{"formula": "titanium monosulfide", "sg": "No. 187", "case": "+2.4% biaxial strain in the (11-20) plane", "xc": "DFT (LDA)", "density of states within about 0.2 eV of the Fermi energy [states/eV per atom]": 0.198, "average electron speed at the Fermi level [10⁵ m/s]": 2.047}
{"formula": "Au7Ge", "sg": "No. 225", "xc": "rMS-RPBEl", "remark": "doubtful", "density of states within about 0.2 eV of the Fermi energy [states/eV per atom]": 0.317}
{"formula": "CdAlPd4Ca4", "sg": "No. 47", "xc": "AM05", "calculated band-gap energy [eV]": 0.00}
{"formula": "PdPtFe4", "sg": "No. 216", "case": "+2% uniaxial strain along [001]", "xc": "DFT (PBEsol)", "E_strained − E_unstrained [meV/atom]": 3.179, "σ_uniaxial (tensile > 0) [GPa]": 4.118}